Crystal & Space group & System & Method & Remark & Result & experimental value \\
\hline
zinc-blende CdSe & F-43m & - & MS2 & - & theoretical band gap 0.95 eV & band gap 1.7 eV (zincblende, 300 K) \\
CNNaO & R3m, no. 160 & external pressure of 7.5 GPa & DFT (LDA) & - & hole mass (harmonic mean over directions) 1.775 m_e & - \\
A15 IrNb3 & - & keeping the Nb3Au lattice & DFT-r2SCAN & - & electron-phonon coupling constant λ 0.406; electrons' mean free path at 300 K 6.033 nm & - \\
half-Heusler AsLiZn & - & -2% biaxial strain parallel to (001) & DFT (LDA) & - & volume 15.9 Å³ per atom & - \\
fcc Cu & - & external pressure of 4.5 GPa & DFT-PBE & - & density of states within about 0.2 eV of the Fermi level 0.301 states/eV per atom; mean Fermi velocity 10.94 10⁵ m/s & - \\
rock-salt IK & - & - & GW (G0W0 from PBEsol) & - & theoretical band gap 6.18 eV & band gap 6.0 eV (rocksalt) \\
AgCuSn2 & P-3m1 & - & DFT-PBEsol & - & bulk modulus 81 GPa & - \\
Mg3NF3 & Pm-3m & +1.2% biaxial strain in the (111) plane & DFT-PBE & without LO-TO splitting & highest zone-center phonon frequency 546 cm⁻¹ & - \\